Calculated properties

[HSE06 ΔSCF on r2SCAN+rVV10 geometries] dried a-SiO2 with strained, exposed Si atoms and 1.4 free OH groups per nm², N atom (in C4H10N; bonded to 2 C, and to Si of the surface) of reacted SiH2(NEt2)2 (split into C4H12NSi (on O) and C4H10N (on Si)), coverage 0.69 per nm² (remark: not checked against measurements; one small patch, and a learned potential made the glass; the surface is metastable, as it has a lower form; other products may be lower): core-level N 1s binding-energy shift (relative to N bonded to 2 C and Si in gaseous SiH2(NEt2)2) = 0.42 eV